Simulation summary

loss of one H atom from adsorbed CH2NH to the surface, forming CH2N* and H*, on Si-terminated Mo3Si(110) by rev-vdW-DF2 (remark: this method missed its lab check) => activation energy (Ea) relative to the adsorbed reactant state 1.31 eV, transition-state level on the energy profile, with the gas-phase reactant as zero -0.38 eV
the reaction HCl* → Cl* + H* on Si-terminated tetragonal MoSi2(112) precovered with 8.1 Cl per nm², 1.24 nm² cell by RPBE//rev-vdW-DF2 (remark: the surface itself rearranges; the layer rearranges into a lower form than its reference; the layer has a lower arrangement that the search missed; counts from the reactant's rearranged layer; the top may be too high, as its layer is in a higher form than the reactant's; may include a further rebuilding of the surface) => activation energy (Ea) relative to the adsorbed reactant state 1.59 eV
reaction cyclo[C(CH2CH3)CH2CH2CHCH]* → EtCpH* + H* on Si-terminated IrSi(011) (axes b < a < c), EtCpH: 1-ethylcyclopentadiene by RPBE//rev-vdW-DF2 => activation energy (Ea) relative to the adsorbed reactant state 1.28 eV
the reaction Ir(acac)(CO)* → Ir(acac)* + CO* on Ir(211), acac: acetylacetonate by rev-vdW-DF2 (remark: this method missed its lab check) => activation energy (Ea) relative to the adsorbed reactant state 0.15 eV
CH3OH* → CH3* + OH* on Al-terminated Al3Ta(110) by rev-vdW-DF2 (remark: this method missed its lab check; a structure isn't fully relaxed; the program warned about an electronic state) => activation energy (Ea) relative to the adsorbed reactant state 0.93 eV, transition-state level on the energy profile, with the gas-phase reactant as zero 0.19 eV
dissociation of adsorbed NH2NH into adsorbed NHNH and H on Mo(111) by r2SCAN+rVV10//rev-vdW-DF2 (remark: the same calculation in rev-vdW-DF2 missed its lab check) => activation energy (Ea) relative to the adsorbed reactant state 0.88 eV
the reaction RuH(PF3)2* → RuH(PF3)* + PF3* on Ru/Si-terminated CsCl-type RuSi(110) by r2SCAN+rVV10//rev-vdW-DF2 (remark: the same calculation in rev-vdW-DF2 missed its lab check) => activation energy (Ea) relative to the adsorbed reactant state 1.15 eV
reaction Me-amd* → CH3NC(CH3)NCH2* + H* on Al/Ni-terminated NiAl(110), Me-amd: N,N'-dimethylacetamidinate by rev-vdW-DF2 (remark: this method missed its lab check) => activation energy (Ea) relative to the adsorbed reactant state 1.07 eV
*AlH2F → *AlHF + *H on the Al/Ir-terminated IrAl(110) facet by rev-vdW-DF2 (remark: this method missed its lab check; a bond is so stretched that an adsorbate may be little more than its pieces) => activation energy (Ea) relative to the adsorbed reactant state 0.11 eV
dissociation of adsorbed CH3C(CH)OH into adsorbed CH3C(C)OH and H on Rh(211) by rev-vdW-DF2 (remark: this method missed its lab check) => activation energy (Ea) relative to the adsorbed reactant state 0.48 eV
*AlH2 → *AlH + *H on the Al/Co-terminated CoAl(110) facet by rev-vdW-DF2 (remark: this method missed its lab check) => activation energy (Ea) relative to the adsorbed reactant state 0.03 eV
dissociation of SiHI* into SiI* and H* on the Si-terminated TiSi(210) surface (lattice parameters b < c < a) by RPBE//rev-vdW-DF2 => activation energy (Ea) relative to the adsorbed reactant state 0.44 eV
the reaction cyclo[C(CHCH3)CCHCHCH]* → cyclo[C(CCH3)CCHCHCH]* + H* on Ni/Si-terminated NiSi(111) by r2SCAN+rVV10//rev-vdW-DF2 (remark: the same calculation in rev-vdW-DF2 missed its lab check) => activation energy (Ea) relative to the adsorbed reactant state 1.26 eV
elementary step SiHOH* + * → OH* + SiH* on Ru(10-11) by optB88-vdW//rev-vdW-DF2 (remark: the same calculation in rev-vdW-DF2 missed its lab check) => activation energy (Ea) relative to the adsorbed reactant state 0.71 eV
SiIOC(CH3)(CHC(CH3)(O))* → SiOC(CH3)(CHC(CH3)(O))* + I* on Co/Si-terminated CoSi(100) by rev-vdW-DF2 (remark: this method missed its lab check; close to its periodic image, so may depend on the cell's size) => activation energy (Ea) relative to the adsorbed reactant state 0.72 eV
the reaction BH2Cl* → BHCl* + H* on Co(0001) by rev-vdW-DF2 (remark: this method missed its lab check) => activation energy (Ea) relative to the adsorbed reactant state 0.28 eV, transition-state level on the energy profile, with the gas-phase reactant as zero -1.74 eV